Simulation summary

formula & space group & system & theory & total energy minus that of the P-6m2 configuration in which 40% of pairs are unlike [meV/atom] \\
\hline
ordered GaTa$_{0.5}$Nb$_{0.5}$N$_2$ & P3m1 & P3m1 configuration, 20% heteroatomic pairs & DFT (PBE) & 33.83 \\